crystal, space group, functional, bulk modulus [GPa]
ordered Cd₀.₅Hg₀.₅Se₀.₅Te₀.₅, P3m1, PBEsol, 45
MgGaInSe2Te2, C2, PET-MAD-S 1.6 (machine-learned potential), 31
InAl3P3Sb, R3m, PET-OMAD-S (machine-learned potential), 68
ordered Rb₁.₅K₀.₅S, P4̄m2, PET-OMat-S (machine-learned potential), 16
CuFr₂F₅, P4/mmm, HSE06, 24
B33 PdZr, -, r²SCAN, 148
ordered Y₂NBr₂.₅Cl₀.₅, Cm, PET-OMAD-S (machine-learned potential), 18
V₂Ti, I4/mmm, HSE06, 162
VZn5, Cmmm, HSE06, 101
SnAuPdSc, F4̄3m, HSE06, 123
BaMgIn2Ge, Imm2, PBEsol, 43
VNa₂KO₄, I4̄2m, PBEsol, 44
Au₃NbTa, Cmcm, PBEsol, 197
ordered Cd₀.₂Zn₀.₈S₀.₆Se₀.₄, R3m, PET-OMAD-S (machine-learned potential), 66
Mg₂SrCs₂S₄, C2/m, PBEsol, 27
Zn₅MgTe₆, Pmm2, PBEsol, 47